## rearranged bare (0001)-oriented beta-Si3N4 surface that has adsorbed 0.7 × 10¹⁴ HF molecules/cm², cell area 1.50 nm²
r²SCAN+rVV10 results
remark: from a provisional projection
mean H-N ICOHP for added H bonded to 1 N: -8.60 eV
ICOBI-derived mean bond order of H–N bonds formed by added H having 1 N in the first coordination shell: 0.85

## initially bare (10-10)-oriented GaN after a surface uptake of 6.1 × 10¹⁴ HBr/cm², cell area 0.99 nm²
r²SCAN+rVV10 results
remark: from a provisional projection
mean H-N ICOHP for added H bonded to 1 N: -8.58 eV
ICOBI-derived mean bond order of H–N bonds formed by added H having 1 N in the first coordination shell: 0.82